First-principles data

We ran GGA-PBEsol on Hf4Nb3C6 (R-3m) and found that its formation energy is -0.5 eV per atom.

We ran HSE on Cu$_2$Ge (No. 62) and found that its calculated band gap is 0.0 eV.